Calculated properties

| compound | symmetry | system | functional | remark | result |
|---|---|---|---|---|---|
| molybdenum phosphide | #187 | In(i) migration | PBEsol on r²SCAN geometries | not checked against measurements | barrier to migration parallel to the (001) plane 2.26 eV; barrier to long-range 3D migration 2.91 eV; dissolution energy of In at the rate-limiting saddle point (reference: bulk indium) 9.98 eV; relative energy of the true interstitial configuration, referenced to the most stable configuration with the atom on a host site 2.18 eV; interstitial migration energy E_m along a path that never takes a substitutional site 0.73 eV |
| iridium oxide | #136 | Si(i) migration | HSE06 on r²SCAN geometries | not checked against measurements; a hybrid on so coarse a k-mesh is unreliable in a metal | migration barrier E_m (∥ [001]) 1.01 eV |
| MoSi2 | I4/mmm | Os migration by the vacancy mechanism, on Mo's site, paired with a vacancy of Mo | PBEsol on r²SCAN geometries | not checked against measurements; an upper bound; activation energies built on it missed their lab check | barrier to migration parallel to the (001) plane 6.29 eV; upper bound on the migration barrier for three-dimensional diffusion 8.51 eV; peak energy of the highest impurity–vacancy exchange step, measured from the most strongly bound impurity–vacancy pair 5.63 eV |
| rhodium silicide | #62 | Ta diffusing by the vacancy mechanism, at a Rh lattice site with a paired Rh vacancy, cell axes ordered b < a < c | PBEsol on r²SCAN geometries | not checked against measurements; an upper bound; activation energies built on it missed their lab check | migration barrier E_m (∥ [010]) 2.87 eV; upper limit of the migration energy within the (001) plane 3.15 eV; upper bound on the migration barrier for three-dimensional diffusion 3.49 eV; peak energy of the highest impurity–vacancy exchange step, measured from the most strongly bound impurity–vacancy pair 2.09 eV |
| diffusion of the pair of substitutional Ag and a vacancy on Ni sites along the Σ5 (310)[001] symmetric tilt grain boundary in CsCl-type NiAl | - | - | PBEsol | not checked against measurements; a lower path may exist | ΔE_m ([001]) 2.09 eV |
| HfSiO4 | I41/amd | Au migration by the interstitial mechanism, path: the lowest for long-range travel along one line, charge +1 | HSE06 | not checked against measurements | diffusion energy barrier 0.15 eV; ΔV_m (> 0 if the migration barrier rises under compression) -0.2 Å³; slope of migration energy vs. tensile biaxial strain in the (001) plane -11 meV/%; strain coefficient of the migration energy under uniaxial tension along [100] -5 meV/% |
| dinickel silicide | #62 | Sb diffusing by the vacancy mechanism, initial Sb substitution on the Ni sublattice with an Ni vacancy, most stable pair places Sb on a Si site, setting b < a < c | optB86b-vdW on r²SCAN geometries | not checked against measurements; an upper bound; activation energies built on it missed their lab check | migration barrier E_m (∥ [010]) 1.45 eV; upper limit of the migration energy within the (001) plane 1.52 eV; upper bound on the migration barrier for three-dimensional diffusion 1.56 eV; peak energy of the highest impurity–vacancy exchange step, measured from the most strongly bound impurity–vacancy pair 1.05 eV |
| anatase titanium dioxide | #141 | Hf(i) migration, path: the lowest for long-range travel, charge +4 | HSE06 | not checked against measurements | diffusion energy barrier 2.12 eV; ΔV_m (> 0 if the migration barrier rises under compression) -2.8 Å³; slope of migration energy vs. tensile biaxial strain in the (001) plane 17 meV/%; minimum strain derivative of the migration barrier over orientations, uniaxial stress along [100] (tensile strain positive) -105 meV/%; upper limit over orientations of the slope of hopping barrier versus tensile strain, uniaxial loading along [100] 119 meV/% |
| Nb4N3 | I4/mmm | Ge migration by the vacancy mechanism, on Nb's site, paired with a vacancy of Nb | r2SCAN | not checked against measurements; activation energies built on it missed their lab check | barrier to migration parallel to the (001) plane 3.63 eV; upper bound on the migration barrier for three-dimensional diffusion 4.12 eV; peak energy of the highest impurity–vacancy exchange step, measured from the most strongly bound impurity–vacancy pair 2.44 eV |
| interstitial O diffusion along the Σ3 (112)[1-10] symmetric tilt boundary of CsCl-type RuAl | - | - | PBEsol | not checked against measurements | ΔE_m ([1-10]) 1.10 eV; ΔE_m ([11-1]) 1.68 eV; lowest-direction migration energy relative to bulk -0.28 eV; migration barrier in the easiest direction minus the bulk's, plus the segregation energy -0.86 eV |
| diffusion of the interstitial C along the coincidence interface of C54 TiSi2(001) with Si-terminated 3C-SiC(111) | - | surface unit cell ratio 3:7, rotation angle 10.7°, SiC strain 1.6% and 1%, axis convention a < b < c | RPBE | the same calculation in r2SCAN missed its lab check; an idealized interface | ΔE_m ([110]) 1.79 eV; in-plane diffusion barrier ⊥ [110] 1.79 eV; lowest-direction migration energy relative to bulk 0.95 eV; migration barrier in the easiest direction minus the bulk's, plus the segregation energy -0.84 eV |
| titanium carbide | #225 | Pd(i) migration | RPBE on r²SCAN geometries | not checked against measurements | barrier to long-range 3D migration 2.92 eV; dissolution energy of Pd at the rate-limiting saddle point (reference: bulk palladium) 9.09 eV; relative energy of the true interstitial configuration, referenced to the most stable configuration with the atom on a host site 2.72 eV; interstitial migration energy E_m along a path that never takes a substitutional site 0.57 eV |